Calculated properties

dissociation of adsorbed CH₂N into adsorbed HCN and H on the N-covered, Si-terminated Mo₃Si(110) surface (11.8 N nm⁻²), lateral cell area: 1.35 nm²; RPBE//rev-vdW-DF2 (remark: not checked against measurements; the surface itself rearranges; the layer rearranges into a higher form than its reference, and a lower one may exist; the layer has a lower arrangement that the search missed; may include a further rebuilding of the surface); reaction energy for separately adsorbed reactants and products 0.21 eV
zinc(II) oxide (ZnO), ruthenium on the zinc site, charge 0, spin 2, about Cs symmetry, nucleus: O with 4 Zn at 1.96 to 1.98 Å, 5.0 Å from the atom with the most spin, mean of 4 alike; r²SCAN on HSE06 geometries (remark: in a test radical the isotropic part was over 25% off the all-electron value); isotropic hyperfine interaction with the oxygen-17 nucleus -1.09 MHz; axial component of the ¹⁷O hyperfine tensor, (A∥ − A_iso)/2 -0.17 MHz
bare a-HfO₂ surface, surface Hf atom (bonded to 5 O, and to Cl of the adsorbate; 1.9 Å below the adsorbate-free surface's top heavy atom) beside reacted HfCl4 (split into Cl3Hf (on Hf and O) and Cl (on Hf)), areal coverage of 0.84 per square nanometer; r²SCAN on r²SCAN+rVV10 geometries (remark: one small patch, and a learned potential made the glass; other products may be lower); ground-state Bader charge of Hf 2.57 e; Bader charge on Hf in the core-hole state, including the charge of the hole 2.68 e
clean GaN(101̄0) surface, N atom (bonded to N and O) of intact adsorbed N2O, areal coverage of 1.01 per square nanometer; PBEsol ΔSCF on r²SCAN+rVV10 geometries (remark: not checked against measurements; less sure, as electrons probably drifted into a level that the hole pulls down); core-level N 1s binding-energy shift (relative to N bonded to N and O in gaseous N2O) -6.95 eV
lithium and titanium co-doped zinc blende GaN, 2.08 at.% Li and 4.17 at.% Ti on the cation sublattice, stress-free, Ga₄₅Ti₂LiN₄₈ SQS supercell, one configuration; PBEsol (remark: the same calculation in HSE06 missed its lab check); calculated energy band gap (counting any defect levels) 1.4 eV
H₂ adsorbed on α-cristobalite SiO₂(101) with 4.9 F per nm², not dissociated, surface concentration 0.61E14 cm-2; r²SCAN+rVV10; sum of the net atomic Bader charges over the adsorbate 0.01 e; adsorption-induced change in vacuum level, ΔE_vac -0.01 eV
isolated Ti adatom on Hf(0001); r²SCAN+rVV10 (remark: this method missed its lab check on metal adatoms; the slab's magnetism may be an artefact); atomic adsorption energy with respect to the isolated atom (negative means binding) -4.038 eV
amorphous mixed oxide of indium, gallium and zinc in the atomic proportions 1:4:1, Ga atom (bonded to 4 O; 3.33 Å from the defect) at an O vacancy holding two H (charge 0; as two H on metals; the missing O was bonded to 3 Ga and 1 Zn; nearest metals Ga at 1.7 Å, Ga at 2.0 Å, Ga at 2.4 Å, Zn at 2.7 Å and Ga at 3.5 Å); LAK on r²SCAN geometries (remark: such values missed their lab check; a learned potential made the glass); C_Q(⁷¹Ga) 10.8 MHz
bare Re(0001), ordered monolayer of the carboxylic acid C7H6O2 (R-COOH → RCOO* + ½ H2, R = phenyl), 5.08 molecules per nm², 2 per cell; BEEF-vdW on rev-vdW-DF2 geometries (remark: not checked against measurements); per-molecule reaction energy ΔEr (from the uncoated surface and gaseous reactant, ΔEr < 0 favorable) -1.37 eV; substrate work function before coating 5.24 eV
ZnO (P63mc) with V on 6.25% of the Zn sites (2.6×10²¹ cm⁻³), periodic array of neutral dopants, at the undoped r2SCAN lattice, no spin-orbit coupling; HSE06 on r²SCAN geometries (remark: this method missed its lab check); rigid-band blue shift of the absorption edge of the undoped host at the same electron density 1.999 eV; m*_opt (undoped host, rigid bands, same electron concentration) 0.550 mₑ; bare plasma energy for the same number of electrons in the rigid bands of the undoped host 2.57 eV
the gas-phase abstraction Ni(Me-amd)2 + CH3 → Ni(CH3NC(CH3)NCH2)(Me-amd) + CH4, Me-amd: N,N'-dimethylacetamidinate; ωB97X-D3(BJ); entropy change from separated reactants to the transition state on the doublet potential energy surface at 298 K and 1 bar -128.2 J/(mol K); ZPE(TS) − ΣZPE(isolated reactants) for the doublet path -2.9 kJ mol⁻¹
CH₄* on CH₃-precovered Si-terminated t-WSi₂(112) (4.8 CH₃ per nm²), lateral cell area: 1.24 nm²; rev-vdW-DF2 (remark: this method missed its lab check on clean surfaces); chemisorption or physisorption energy (negative if bound) -0.13 eV; ΔΔE_ads vs. clean surface (positive = weaker binding) 0.02 eV
otherwise H-covered Si(001)-2×1, reaction SiCl4(g) → SiCl3* + Cl* (dissociative adsorption) at neighbouring atoms of two dimers in one row (bare Si and bare Si), 2.36 nm² cell; r²SCAN+rVV10; formed Si-Si bond length in the final state (FS) 2.34 Å; interatomic distance of the newly created Cl-Si bond in the reaction product 2.08 Å
the reaction HfH(NH2)Cl* → HfHCl* + NH2* on Hf/N-terminated HfN(100); harmonic transition-state theory on RPBE//rev-vdW-DF2; log10 of the forward rate constant in s⁻¹ at 200 °C 0.5; log10 of the forward rate constant in s⁻¹ at 300 °C 2.7; log10 of the forward rate constant in s⁻¹ at 400 °C 4.2; log10 of the reverse rate coefficient in s⁻¹ per surface site at 300 °C, for unit coverages of the reacting species 9.8
amorphous In-Ga-O with In:Ga = 1:1, Ga atom (bonded to 5 O; to 6 O without the defect; 2.24 Å from the defect) at an O vacancy with one H 3.2 Å away (charge -1; as H on metal; the missing O was bonded to 1 In and 2 Ga; the metals nearest to the vacant site are In at 1.7 Å, Ga at 1.7 Å, Ga at 2.2 Å, Ga at 2.6 Å and Ga at 3.5 Å); LAK on r²SCAN geometries (remark: such values missed their lab check; a learned potential made the glass; metals trap two of the electrons, and in HSE06 such forms are almost never as stable as charge +1; includes a lasting rearrangement of the glass); C_Q(⁷¹Ga) -20.5 MHz
C_N (inner site) in free-standing monolayer WSi₂N₄; HSE06; preferred charge state when the Fermi level lies at the middle of the band gap -1 e; maximum stable defect charge q_max 0.00 e; stable charge state, min. -1 e